DFT results

crystal  system  theory  remark  maximum guest harmonic frequency in the frozen-host approximation [cm^-1]  guest harm. vib. freq. (2nd highest, glass fixed) [cm^-1]  3rd highest harmonic frequency from the guest-only partial Hessian [cm^-1]  guest harm. vib. freq. (4th highest, glass fixed) [cm^-1]  guest harm. vib. freq. (5th highest, glass fixed) [cm^-1]  guest harm. vib. freq. (6th highest, glass fixed) [cm^-1]
a-SiO2 after densification  one H2O molecule, most stable site in a single supercell, center 2.74 Å from the nearest unperturbed host atom, shortest guest–host distance d(H–O) = 2.10 Å, static  r2SCAN+rVV10  the glass is a bond-switching model  3830  3720  1600  360  340  240